Formula	Space group	Functional	Energy of formation [eV/atom]
Ca2Cu3Zn4Al	P-4m2	r²SCAN	-0.20
KLiAgF6	C2	r²SCAN	-1.98
trigonal CeGaBr (cerium gallium bromide)	No. 164	r2SCAN+rVV10	-1.41
hexagonal intermetallic Hf6CrSn2	No. 189	r²SCAN	-0.24
tetragonal intermetallic ScPd2Ag	No. 123	r²SCAN	-0.64
orthorhombic intermetallic Nb14IrGa	No. 65	r²SCAN	-0.15
orthorhombic intermetallic VRhPd	No. 63	r²SCAN	-0.34
orthorhombic intermetallic Zr6FeRh5	No. 65	r²SCAN	-0.69
tetragonal ScRh4B4 (scandium rhodium boride)	No. 137	r²SCAN	-0.59
CeErS3	P21/m	r²SCAN	-2.42
tetragonal LaNiZnGe2 (lanthanum nickel zinc germanide)	No. 129	r²SCAN	-0.69
monoclinic Ti2CoRhSb2 (titanium cobalt rhodium antimonide)	No. 6	r²SCAN	-0.79
rhombohedral Y2Pt6GaB (yttrium platinum gallium boride)	No. 166	r²SCAN	-1.00
tetragonal intermetallic SrCa4Mg5	No. 123	r²SCAN	-0.07
hexagonal intermetallic LuPtSn	No. 189	r²SCAN	-1.13
C9H9N3O2S2	P-1	r2SCAN+rVV10	-0.12
orthorhombic intermetallic HfNiRhPt	No. 47	r²SCAN	-0.87
rhombohedral Hf3Zr4TaN8 (hafnium zirconium tantalum nitride)	No. 166	r²SCAN	-1.81
wattersite Hg5CrO6	-	r2SCAN+U	-0.86
rhombohedral LaAg3Se3 (lanthanum silver selenide)	No. 148	r2SCAN+rVV10	-0.90
tetragonal Ba5Mg4Si4 (barium magnesium silicide)	No. 87	r²SCAN	-0.36
monoclinic MgHf3Zr2N6 (magnesium hafnium zirconium nitride)	No. 12	r²SCAN	-1.84
monoclinic SrNb4Se8 (strontium niobium selenide)	No. 12	r2SCAN+rVV10	-1.17
tetragonal intermetallic Zn2Ga6Sn	No. 123	r²SCAN	0.14